Computed values

formula & system & method & remark & result \\
\hline
O vacancy with added S near the Al$_2$O$_3$/GaN(0001) interface & a-Al$_2$O$_3$/GaN(0001) Ga-face, interface 1, 0.8 Å into the a-Al$_2$O$_3$ & HSE06 & one site in one model; a lower structure may be missing; not checked against measurements & passivation reaction energy (negative if exothermic) exchanging atoms with orthorhombic S8 (Fermi level at mid-gap of GaN) -0.77 eV; passivation reaction energy (negative if exothermic) from H2S, releasing H2 (Fermi level at mid-gap of GaN) -0.34 eV \\
O-deficient site (V_O) with added S close to the a-HfO$_2$/a-In$_2$O$_3$ interface & within non-crystalline In$_2$O$_3$, 2.4 Å from interface no. 1 & r2SCAN & one site in one model; a lower structure may be missing; the passivant doesn't stay bonded at the defect; a nearby site is lower; a lower state of another sort isn't counted; includes a wider rearrangement of the stack; not checked against measurements & passivation reaction energy (negative if exothermic) exchanging atoms with orthorhombic S8 (Fermi level at mid-gap of amorphous In2O3) -2.01 eV; passivation reaction energy (negative if exothermic) from H2S, releasing H2 (Fermi level at mid-gap of amorphous In2O3) -1.73 eV \\
O-deficient site (V_O) with added S close to the a-Al$_2$O$_3$/a-InGa$_3$Zn$_2$O$_8$ interface & within non-crystalline InGa$_3$Zn$_2$O$_8$, 0.3 Å from interface no. 1 & HSE06 & one site in one model; includes a wider rearrangement of the stack; a lower structure may be missing; the passivant doesn't stay bonded at the defect; an unsure charge correction; its depth differs with its charge; not checked against measurements & passivation reaction energy (negative if exothermic) exchanging atoms with orthorhombic S8 (Fermi level at mid-gap of amorphous InGa3Zn2O8) -1.43 eV; passivation reaction energy (negative if exothermic) from H2S, releasing H2 (Fermi level at mid-gap of amorphous InGa3Zn2O8) -1.00 eV \\